Computed values

CuAlPt2F12 (P-1)
functional: PET-MAD-S 1.6 (machine-learned potential)
energy of formation: -2.09 eV/atom

NaCuI2 (P4/mmm)
functional: PBE
energy of formation: -0.62 eV/atom

TaTiN2 (#174)
functional: LDA
remark: doubtful: it includes the strain energy of another functional's geometry
energy of formation: -1.72 eV/atom

WMoO6 (#99)
functional: WC
energy of formation: -2.11 eV/atom

NbTi3C4 (R-3m)
functional: PBE
remark: doubtful: it includes the strain energy of another functional's geometry
energy of formation: -0.86 eV/atom

AgGaSSe (Pm)
functional: LDA
remark: doubtful: it includes the strain energy of another functional's geometry
energy of formation: -0.33 eV/atom

ZrV3N4 (#65)
functional: PBE
remark: not the ground state; doubtful
energy of formation: -1.09 eV/atom

VCo2Au (#186)
functional: PBE
energy of formation: 0.34 eV/atom

Na2LiScCl6 (#225)
functional: LDA
energy of formation: -2.02 eV/atom

Co2CuAl (#123)
functional: PBE
energy of formation: -0.12 eV/atom

Ga3SbBi2 (#156)
functional: PBE
energy of formation: -0.05 eV/atom

TaTiW5Mo (R3m)
functional: LAK
remark: doubtful: it includes the strain energy of another functional's geometry
energy of formation: -0.02 eV/atom

GeSi3 (#8)
functional: SevenNet-0 (machine-learned potential)
energy of formation: -0.01 eV/atom

HfPt2Se6 (#164)
functional: vdW-DF
remark: doubtful: it includes the strain energy of another functional's geometry
energy of formation: -0.60 eV/atom

SnGeSeTe (#160)
functional: r2SCAN
remark: doubtful: it includes the strain energy of another functional's geometry
energy of formation: -0.20 eV/atom

L12 Ag3Au (#221)
functional: PBEsol
energy of formation: -0.05 eV/atom